Simulation summary

amorphous Si3N4, surface groups: 4.3 NH2/nm² + 4.3 NH/nm², reaction N-H* + MoO2Cl2 → N-MoO2Cl* + HCl at a full inhibitor layer of hexafluoroacetylacetone (enol) (bound by Hhfac + NH2* → C5HO2F6* + NH3; 1.7 per nm²), 1.16 nm² cell by r2SCAN+rVV10 (remark: one patch of a glass that a learned potential made; the slab has a lower form) => net Bader charge of the reacting N atom at the TS -2.00 e, net Bader charge of the reacting H atom at the TS 0.40 e, net Bader charge of the reacting Mo atom at the TS 2.53 e, net Bader charge of the reacting Cl atom at the TS -0.48 e